According to HSE06 hybrid DFT, a cadmium-for-silicon substitution in 4H-carborundum (on the hexagonal site of Si, net spin 1 μB at charge -1 and 0 μB at charge -2) has a transition level above valence band (-1/-2) of 1.40 eV and a transition level below conduction band (-1/-2) of 1.74 eV.

At the r2SCAN with semicore states level, an O atom (bonded to 3 Ga at 1.81 to 1.90 Å) (the higher in coupling of 2 such) in amorphous Ga₂O₃ (defect-free, quenched sample 1) (remark: such values missed their lab check; a learned potential made the glass) shows a quadrupole coupling C_Q of ¹⁷O of 6.11 MHz.

According to ωB97X-D3(BJ), gaseous NiBr(NH2)⁻ (doublet, anion of: amidobromonickel) has a Ni-Br distance of 2.311 Å, a Ni-N distance of 1.829 Å and a Br-Ni-N angle of 180 degrees.

At the transition-state theory on rev-vdW-DF2//r2SCAN+rVV10 (no better than guessing on published processes) level, the initial uptake of tetrakis(dimethylamido)hafnium after the inhibitor methanesulfonic acid (100 Pa; a full layer wherever it stays) on bare Cu(111) versus amorphous SiO2 with 4.1 OH per nm² (precursor at 10 Pa) (remark: this method missed its lab check on sticking probabilities; first steps on ideal surfaces, not a film's selectivity; one patch of a glass that a learned potential made; the limits are for a further step that takes 1 s or no time; the slab has a lower form; this approach missed its lab check on selectivity; uptake on Cu(111) is rough; uptake on SiO2 is rough) shows a lower limit of log10 of the uptake rate on Cu(111) over that on SiO2 (150 °C) of -2.1 and a upper limit of log10 of the uptake rate on Cu(111) over that on SiO2 (150 °C) of 21.5.

According to HISS, gallium vacancy near the heterointerface of pseudomorphic Al₀.₅Ga₀.₅N grown on GaN(0001) (6.0 Å into the Al0.5Ga0.5N from interface 2, the N face, (000-1), of GaN against Al0.5Ga0.5N, at a site bonded to 4 N) (remark: one site in one model; a metastable level in HSE06; a broken-symmetry spin state; the same calculation in HSE06 missed its lab check) has a transition level above valence band of GaN (+1/0) of 1.18 eV.

At the optB88-vdW//r2SCAN+rVV10 level, the reaction O-H* + Ru(tmm)(CO)3 → O-Ru(CO)3(tmm·H)* (Ru(tmm)(CO)3 = tricarbonyl(trimethylenemethane)ruthenium) at a full inhibitor layer of 1,2,4-triazole (bound by triazole + OH* → C2H2N3* + H2O; 3.4 per nm²) on a-SiO₂ slab with 4.1 surface OH per nm² (1.45 nm² cell) (remark: not checked against measurements; one patch of a glass that a learned potential made; the slab has a lower form) shows a reaction energy (from the separated reactants to the adsorbed products) of 1.40 eV.

According to optB88-vdW//rev-vdW-DF2, the conversion of adsorbed RuF₅ and adsorbed AlH₃ into adsorbed AlH₃F and adsorbed RuF₄ on Al-terminated RuAl(100) (remark: the same calculation in rev-vdW-DF2 missed its lab check) has an activation barrier from the separately adsorbed reactants of 0.76 eV.

At the r2SCAN meta-GGA level, Al2O3 [R-3c] (corundum-type structure, in compression along [10-10], other stresses relaxed) shows a distance between the Al-O neighbours that the load stretches most (at 10% compressive strain) of 1.885 Å, a distance between the Al-O neighbours that the load stretches most (at 12% compressive strain) of 1.891 Å, a distance between the Al-O neighbours that the load stretches most (at 14% compressive strain) of 1.897 Å, a distance between the Al-O neighbours that the load stretches most (at 16% compressive strain) of 1.905 Å and a distance between the Al-O neighbours that the load stretches most (at 18% compressive strain) of 1.915 Å.

According to DD-r2SCAN, Ag on Ti's site in rutile TiO2 [P42/mnm] (net spin 1 μB at charge -2 and 0 μB at charge -3) (remark: depends on the cell's size; such values missed their lab check) has a relaxation energy (charge -2, from the geometry of charge -3) of 0.76 eV, a Huang Rhys factor (charge -2, from the geometry of charge -3) of 15, an effective phonon energy (charge -2, along the -2/-3 configuration coordinate) of 42 meV, a relaxation energy (charge -3, from the geometry of charge -2) of 0.79 eV, a Huang Rhys factor (charge -3, from the geometry of charge -2) of 16 and an effective phonon energy (charge -3, along the -2/-3 configuration coordinate) of 39 meV.

At the r2SCAN with half a core hole level, an O atom (neighbours Ga at 1.87 Å (which has 3 O), Zn at 2.04 Å (4 O), In at 2.18 Å (5 O), In at 2.29 Å (6 O); 3.25 Å from the defect) at an O vacancy (charge 0; the missing O was bonded to 1 In and 2 Ga; nearest metals Ga at 1.7 Å, In at 2.0 Å, Ga at 2.1 Å, Ga at 3.0 Å and Zn at 3.3 Å) in InGaZnO₄ (amorphous, quench rate = 270 K/ps) (1 eV broadening, energy scale calibrated to ZnO's measured peak) (remark: such values missed their lab check; a learned potential made the glass) shows an onset of the O K-edge absorption (where the cross-section reaches 0.25 Mb) of 531.18 eV, a centroid of the O K-edge absorption (over 528 to 548 eV) of 538.94 eV, a peak energy of the O K-edge absorption (1st of 3 peaks) of 533.6 eV, a peak energy of the O K-edge absorption (2nd of 3 peaks) of 537.3 eV and a peak energy of the O K-edge absorption (3rd of 3 peaks) of 539.1 eV.

At the r2SCAN+rVV10 level, the reaction Si-C + CH3OH → Si-OCH3 + H-C of one molecule with one Si-C bond in a-SiCN:H (39 at.% H, Si₃₆N₂₂C₂₈H₅₄) (at one 1.89 Å bond picked as typical, with the attacked Si bonded to 3 N and 1 C, and the leaving C to 2 H and 2 Si at angles of 107°, 110° and 115° to the bond) (remark: this method missed its lab check on reaction energies; the glass is a bond-switching model) shows a reaction energy (from the free gas and the empty glass, negative if favourable) of 0.25 eV.

At the scalar-relativistic Hartree-Fock level, an isolated system of one neutral rhodium atom and one neutral platinum atom (lowest electronic state found, head-on collision, by centre-of-mass energy) (remark: not checked against measurements; lacks spin-orbit coupling, which matters here) shows a distance of closest approach (at 1 eV) of 2.168 Å, a distance of closest approach (at 3 eV) of 1.986 Å, a distance of closest approach (at 10 eV) of 1.716 Å, a distance of closest approach (at 30 eV) of 1.469 Å and a distance of closest approach (at 100 eV) of 1.199 Å.

At the r2SCAN meta-GGA level, wurtzite Al0.67Sc0.33N with La on 4.17% of the cation sites (stress-free, one quasi-random Al30Sc16La2N48 cell) shows a static permittivity perpendicular to c (at fixed strain) of 10.38 and a static permittivity along c (at fixed strain) of 14.39.

At the PBEsol (partly with r2SCAN force constants) + T-matrix and Boltzmann transport level, W on Sn's site in rutile SnO2 [P42/mnm] (charge +2, no free-carrier scattering, 1e20 defects/cm³, averaged over directions) (remark: the same calculation in r2SCAN missed its lab check on dopants that give free carriers; the defect's scattering is probably a little low; the change in the bonds probably reaches beyond the atoms calculated) shows a lattice thermal conductivity at 200 K of 38.9 W/(m K), a lattice thermal conductivity at 400 K of 20.6 W/(m K) and a lattice thermal conductivity at 600 K of 14.1 W/(m K).

According to scalar-relativistic MP2, an isolated neutral B–B atom pair (lowest electronic state found, relative to the separate atoms) (remark: not checked against measurements) has an interaction energy (0.6 Å apart) of 52.31 eV, an interaction energy (0.7 Å apart) of 34.28 eV, an interaction energy (0.8 Å apart) of 22.11 eV, an interaction energy (0.9 Å apart) of 13.52 eV, an interaction energy (1 Å apart) of 7.610 eV and an interaction energy (1.1 Å apart) of 2.638 eV.

According to DFT (PBEsol), a supported Pd_4 cluster on a graphene sheet (lowest form found, unreacted with the surface) (remark: the same calculation in r2SCAN+rVV10 missed its lab check) has a binding energy per atom against isolated adatoms (positive if bound) of 0.80 eV, an energy to detach one atom as an isolated adatom of 1.64 eV, an energy per atom relative to the bulk metal of 2.10 eV, a binding energy per atom against free atoms (positive if bound) of 2.34 eV and an energy to split into adsorbed clusters of 2 and 2 atoms of 1.92 eV.

At the r2SCAN+rVV10 level, the reaction C2H5* + H* → C2H6(g) (recombinative desorption) at two bonded surface atoms (Ga-C2H5 and N-H) on otherwise adsorbate-free GaN(112̄0) surface (1.14 nm² cell) shows a zero-point correction to the activation barrier of -0.14 eV and a zero-point correction to the reaction energy (to the separated products) of -0.04 eV.

At the optB88-vdW//rev-vdW-DF2 level, the reaction NiCp(NO)* → Ni(cyclo[CCHCHCHCH])(NO)* + H* on Ni(111) (remark: this method puts whole depositions too far uphill; a ligand is bound by another atom than usual) shows a reaction energy (each species adsorbed separately) of -0.40 eV.

According to RPBE//rev-vdW-DF2, the reaction cyclo[CCCCHCH(O)CH]* → cyclo[CCCCCH(O)CH]* + H* on Mo(110) (remark: not checked against measurements) has a reaction energy (each species adsorbed separately) of -0.11 eV.

According to ωB97M-V//ωB97X-D3(BJ), the gas-phase dissociation Mo(NtBu)2(NMe2)⁺ → Mo(NtBu)(NMe2) + NtBu⁺ (rearranged) (remark: not checked against measurements) has a dissociation energy at 0 K of 4.25 eV.

According to DFT (PBEsol), LiAu₃Sn₄ [P6₃mc, hexagonal] (r2SCAN structure) has a product ρλ of resistivity and mean free path (constant mean free path, along a) of 16.6 ×10⁻¹⁶ Ω m², a product ρλ of resistivity and mean free path (constant mean free path, along c) of 32.7 ×10⁻¹⁶ Ω m² and a product ρλ of resistivity and mean free path (constant mean free path, from the conductivity's mean over directions) of 19.8 ×10⁻¹⁶ Ω m².

At the HSE06 on r2SCAN geometries level, a Ga atom (bonded to 4 O; 3.93 Å from the defect) at an O vacancy (charge +2; the missing O was bonded to 1 Ga and 3 Zn; nearest metals Ga at 2.1 Å, Zn at 2.2 Å, Zn at 2.2 Å, Zn at 2.2 Å and Ga at 3.0 Å) in a-GaZnO (Ga:Zn = 1:1) (remark: such values missed their lab check; a learned potential made the glass; includes a lasting rearrangement of the glass) shows a quadrupole coupling C_Q of ⁷¹Ga of -14.5 MHz.

According to transition-state theory on rev-vdW-DF2//r2SCAN+rVV10, the reaction BuSH → SBu* + H* (by S-H scission, opening one of the surface's Si-N bonds; BuSH = butanethiol) on β-Si3N4(0001) with 6.0 Si-H and 6.0 NH per nm² (1.50 nm² cell, gas at 10 Pa) (remark: this method missed its lab check on sticking probabilities; a lower path may exist; the product can fall back, so it assumes a further step that takes 1 s; with estimated vibrations) has a log10 of the net rate per site in s⁻¹, ignoring competing reactions (150 °C) of -21.9, a log10 of the net rate per site in s⁻¹, ignoring competing reactions (250 °C) of -20.4, a log10 of the net rate per site in s⁻¹, ignoring competing reactions (350 °C) of -19.3 and a log10 of the net rate per site in s⁻¹, ignoring competing reactions (450 °C) of -18.6.

At the PBEsol on HSE06 geometries level, La on Hf's site in HfZrO4 [Pc] (polar orthorhombic phase, Hf and Zr in alternate (001) planes, charge 0, spin 1/2, about C1 symmetry, nucleus: O with 1 Hf at 2.02 Å, 1 Zr at 2.15 Å, 1 O at 2.28 Å and 1 La at 2.51 Å, 2.28 Å from the atom with the most spin) (remark: a lower, rearranged state exists; the defect's images may have set the spin's place) shows an isotropic ¹⁷O hyperfine coupling a of -28.8 MHz, an axial ¹⁷O hyperfine coupling b (A∥ = a + 2b) of -54.6 MHz, a quadrupole coupling eQVzz/h of ¹⁷O of -5.30 MHz and a net spin on the atom (in its Voronoi cell) of 0.355 electrons.